First-principles data

compound, symmetry, case, method, remark, ²⁹Si Fermi contact term [MHz], ²⁹Si anisotropic hyperfine parameter b (with A∥ = a + 2b) [MHz]
4H-SiC, P63mc, "Si on C's site next to interstitial F, 4H polytype, charge 0, spin 1/2, on the hexagonal site of C, about Cs symmetry, nucleus: Si with 3 C at 1.84 to 1.91 Å, 1 F at 2.07 Å and 1 Si at 2.22 Å, 2.22 Å from the atom with the most spin", PBEsol on HSE06 geometries, this charge is never the stable one; the isotropic part lacks core polarization, -33.0, -11.4